Computed values

Task: estimate the r2SCAN+rVV10 shifted to the HSE06 gap result for Cl6CsPdSc in P312.
Answer: refractive index at 589 nm (across c) 1.83 and refractive index at 589 nm (along c) 1.78

Task: estimate the r2SCAN+rVV10 result for Br7Cd2Cs2K in I4/mmm.
Answer: nearest neighbours (Cd–Br) 2.70 Å, nearest neighbours (Cs–Br) 3.58 Å and nearest neighbours (K–Br) 3.73 Å

Task: estimate the r²SCAN result for Eu2O6TaY in P21/c.
Answer: mean Bader basin volume (Eu) 17.6 Å³, mean Bader basin volume (Y) 12.1 Å³, mean Bader basin volume (Ta) 9.1 Å³ and mean Bader basin volume (O) 13.8 Å³

Task: estimate the r2SCAN+rVV10 result for C17H17ClN2O3 in P-1.
Answer: mean Bader basin volume (C) 9.1 Å³, mean Bader basin volume (H) 6.0 Å³, mean Bader basin volume (O) 14.5 Å³, mean Bader basin volume (N) 18.6 Å³ and mean Bader basin volume (Cl) 32.2 Å³

Q: What does HSE give for BiClO3Ti in C2/m?
A: The calculated band gap is 3.78 eV.

Q: What does r²SCAN give for CoInSe3Ta in P21/m?
A: The states at the Fermi level is 0.18 per eV per atom.

Q: What does r²SCAN give for AlBiGeO5 in Pbam?
A: The mean electron mass is 0.55 electron masses.

Task: estimate the r²SCAN result for B3TaZr in Cmcm.
Answer: energy of formation -0.96 eV per atom

Q: What does r²SCAN give for Si6V2W in C222?
A: The states at the Fermi level is 0.37 per eV per atom.

Task: estimate the r²SCAN result for RuV8 in I4/mmm.
Answer: plasma frequency 5.77 eV, rms Fermi velocity 3.60 ×10⁵ m/s, resistivity times mean free path 5.98 ×10⁻¹⁶ Ω m², lowest plasma frequency 5.06 eV, highest plasma frequency 6.97 eV and resistivity times mean free path along best axis 3.89 ×10⁻¹⁶ Ω m²

Task: estimate the r²SCAN result for GaN4Zr6 in Cmcm.
Answer: unscreened plasma energy of free electrons 3.55 eV, least unscreened plasma energy over polarisations 2.67 eV, lowest plasmon 15.75 eV, plasmonic quality −ε1/ε2 at 633 nm 0.26, sunlight absorbed by an opaque piece 41 % and daylight through a 10 nm film 29 %

Task: estimate the r2SCAN+rVV10 result for Rh3Au2Bi8 in Cmmm.
Answer: nearest neighbours (Rh–Bi) 2.88 Å and nearest neighbours (Au–Bi) 3.01 Å